* Sb2I2F11 [C2]: r²SCAN+rVV10 spin polarisation of the current, negative for the minority spin 0.00 %, root-mean-square Fermi velocity 3.33 10⁵ m/s, lowest plasma frequency of any direction 0.08 eV, resistivity times mean free path 76.5 10⁻¹⁶ Ω m², resistivity times mean free path, along the best axis 25.9 10⁻¹⁶ Ω m², plasma frequency along a 1.07 eV
* orthorhombic gallium iron oxide: r²SCAN+U, with HSE06's ε∞ highest vibration at Γ, with the longitudinal shift 759 cm⁻¹